## thermal ALD process for Mo₅Si₃ with MoF₅ as the first precursor and Si₂H₆ as the second reactant on Si-terminated Mo₅Si₃(110), doses: 10 Pa for 2 s then 100 Pa for 10 s, with 5 s purges
a mean-field microkinetic model on optB88-vdW//rev-vdW-DF2 (worse than guessing on published processes) results
remark: this model missed its lab check; growth from the precursor alone may be false; some by-products' volatility is assumed; saturation is unsure, as dense layers rebuild the surface; self-limited growth, off the film's composition; the outcome rests on a by-product's vapour pressure, which is very unsure
net growth per cycle (GPC) of Mo at 200 °C: 0.27 atoms/nm²
net growth per cycle (GPC) of Si at 200 °C: 0.54 atoms/nm²

## thermal ALD of Mo on Mo(110) from MoH2(EtCp)2, then O2, then CH3OH, doses: 10 Pa for 2 s then 100 Pa for 10 s then 100 Pa for 10 s, with 5 s purges
a mean-field microkinetic model on optB88-vdW//rev-vdW-DF2 (worse than guessing on published processes) results
remark: this model missed its lab check; the precursor already loosens a ligand as it lands; the model has no sink for the precursor's carbon, so any that stays limits growth; saturation is unsure, as dense layers rebuild the surface; self-limited growth; not yet steady
net growth per cycle (GPC) of Mo at 200 °C: 0.84 atoms/nm²

## thermal ALD of MoSi2 on Mo/Si-terminated tetragonal MoSi2(110) from Mo(N(CH3)2)4, then SiH4, doses: 10 Pa for 2 s then 100 Pa for 10 s, with 5 s purges
a mean-field microkinetic model on optB88-vdW//rev-vdW-DF2 (worse than guessing on published processes) results
remark: this model missed its lab check; growth from the precursor alone may be false; the model has no sink for the precursor's carbon, so any that stays limits growth; saturation is unsure, as dense layers rebuild the surface; no growth of MoSi2, with solid SiC favoured; that may be false, as this functional puts deposition too far uphill
net growth per cycle (GPC) of Mo at 100 °C: 0.00 atoms/nm²
net growth per cycle (GPC) of Si at 100 °C: 0.00 atoms/nm²